Q: What does detailed balance with unit sticking on rev-vdW-DF2 give for the cyclic fragment cyclo[CH$_2$CH$_2$CH$_2$CH$_2$CH$_2$] adsorbed on Si-terminated MoSi$_2$(112) in its tetragonal form (remark: this method missed its lab check on binding energies)?
A: The lg(k$_{des}$/s⁻¹) at T = 200 °C is 11.6, the lg(k$_{des}$/s⁻¹) at T = 300 °C is 12.2 and the lg(k$_{des}$/s⁻¹) at T = 400 °C is 12.7.

Q: What does r²SCAN+rVV10 give for layered hexagonal (held flat) Al0.75Sc0.25N with Y on 4.17% of the cation sites (stress-free, one quasi-random Al34Sc12Y2N48 cell)?
A: The mean q$_B$(Al) is 2.51 e, the mean q$_B$(Sc) is 1.88 e, the mean q$_B$(Y) is 1.96 e and the mean q$_B$(N) is -2.33 e.

Task: estimate the HSE06-D3(BJ)//r²SCAN+rVV10 result for the reaction Al* + Ga(CH3)3(g) → [1 Ga in Al's place]* + Al(CH3)3(g) at a top Al atom (originally bonded to 3 O) on clean surface of amorphous Al$_2$O$_3$ (A = 1.11 nm² per surface cell) (remark: not checked against measurements; one patch of a glass that a learned potential made).
Answer: energy change of the conversion reaction 2.11 eV

Q: What does harmonic transition-state theory on r²SCAN+rVV10//rev-vdW-DF2 give for the reaction Rh(MeCp)* + O* → Rh(cyclo[C(CH2)CHCHCHCH])* + OH* on Rh(211) (remark: the same calculation in rev-vdW-DF2 missed its lab check on barriers; the slab's lower magnetic state isn't used)?
A: The log10 of the forward rate constant in s⁻¹ at 200 °C, per site at unit coverages is -0.5, the log10 of the forward rate constant in s⁻¹ at 300 °C, per site at unit coverages is 1.8, the log10 of the forward rate constant in s⁻¹ at 400 °C, per site at unit coverages is 3.5 and the log10(k$_{rev}$/s⁻¹) at 300 °C, per site at unit coverages is -3.0.

Task: estimate the r²SCAN+rVV10 result for free-standing monolayer InSe with one Se vacancy in the upper face (periodic sheet model, 63 atoms per supercell).
Answer: highest filled level relative to the vacuum (upper face) -5.92 eV and lowest empty level relative to the vacuum (upper face) -4.20 eV

Task: estimate the r²SCAN molecular dynamics result for the recoil ejection of O from the surface of α-cristobalite SiO2(101) with 4.9 Si-CH3 per nm² (O atom 2.45 Å below the topmost atom, with 2 O-Si bonds to the surface, 11.92 eV recoil along the outward surface normal, 1.63 nm² cell, 0 K, single trajectory).
Answer: local moment μ_O (within atomic spheres, t = 78.77 fs) 1.54 μ_B, local moment μ_O (within atomic spheres, t = 102.56 fs) 1.55 μ_B, local moment μ_O (within atomic spheres, t = 127.67 fs) 1.52 μ_B and local moment μ_O (within atomic spheres, t = 151.67 fs) 1.55 μ_B

Q: What does DFT (LDA) give for polar orthorhombic (Pca21) ZrO2 with Ca on 3.12% of the cation sites, compensating vacancies on 1.56% of the O sites and uncompensated vacancies on 1.56% of the O sites (stress-free, one quasi-random Zr31CaO62 cell) (remark: not checked against measurements)?
A: The mean static k value at fixed strain is 25.4, the one third of the trace of the optical dielectric tensor is 5.66, the static dielectric constant along the long a axis at fixed strain is 21.4, the strain-clamped static dielectric constant ε$_{bb}$ is 26.5 and the static k value along the polar c axis at fixed strain is 28.5.

Q: What does rev-vdW-DF2 give for a van der Waals stack of 5 WSe$_2$ sheets in the order AbA, CaC, AcA, CaC, AbA (sites labeled bottom to top, uppercase for anions and lowercase for cations) (remark: not checked against measurements)?
A: The a (fixed at the monolayer value) is 3.299 Å, the interlayer adhesion energy per interface is 22.78 meV/Å^2, the dipole potential step (upper vacuum relative to lower vacuum) is 0.0 mV and the perpendicular 2D polarization P$_⊥$ (positive from bottom to top) is 0.000 pC/m.

Task: estimate the optB88-vdW//r²SCAN+rVV10 result for the reaction Ru(tmm)(CO)3 → Ru(CO)3* + tmm* (Ru(tmm)(CO)3 = tricarbonyl(trimethylenemethane)ruthenium) at a full inhibitor layer of 2,2,6,6-tetramethyl-3,5-heptanedione (enol) (bound by Hthd → C11H19O2* + ½ H2; 1.3 per nm²) on bare copper(111) (slab cell with a surface area of 1.48 nm²) (remark: not checked against measurements; the inhibitors move aside, over an unknown barrier).
Answer: reaction energy to the adsorbed products, relative to the separated reactants -0.83 eV

Q: What does harmonic transition-state theory on RPBE//rev-vdW-DF2 give for the Al(CH$_3$)$_2$Cl* + Ti(CH$_3$)Cl$_3$* ⟶ Al(CH$_3$)$_2$Cl$_2$* + Ti(CH$_3$)Cl$_2$* step at the Al-terminated γ-TiAl (110) slab (remark: may include the slab's own magnetism; the saddle is only one stage's, and another may be higher; DFT didn't follow the whole path)?
A: The log10(k$_{rev}$/s⁻¹) at 300 °C, per site at unit coverages is 7.5.

Q: What does DFT-r2SCAN give for an O vacancy (charge +1; the missing O was bonded to 1 In and 2 Zn; nearest metals In at 2.0 Å, Zn at 2.5 Å, Zn at 2.9 Å, Zn at 2.9 Å and Zn at 3.0 Å) in amorphous In-Ga-Zn oxide (In:Ga:Zn = 1:3:6) (remark: not checked against measurements; a learned potential made the glass; it may ionize in a larger cell; this form is never the stable one in HSE06)?
A: The RMS field spread σ$_B$ of the whole In, Ga and H EPR hyperfine pattern about its center of gravity is 587.7 mT, the overall ESR hyperfine broadening from In, Ga and H nuclei (standard deviation σ, single dominant nucleus excluded) is 28.2 mT and the effective fraction of the ~150-atom cell over which the spin is delocalised (participation ratio) is 0.036.

Task: estimate the DFT-r2SCAN result for an O atom (bonded to 1 In, 1 Ga and 1 Zn; 2.32 Å from the defect) at an O vacancy holding two H (charge 0; as two H on metals; the missing O was bonded to 2 Ga and 1 Zn; nearest metals Zn at 1.8 Å, Ga at 2.0 Å, Ga at 2.2 Å, In at 3.6 Å and Zn at 3.7 Å) in a-InGaZnO$_4$ cooled at a rate of 270 × 10¹² K/s (remark: such values missed their lab check; a learned potential made the glass; includes a lasting rearrangement of the glass).
Answer: NQCC C_Q for ¹⁷O -5.61 MHz and η$_Q$ 0.49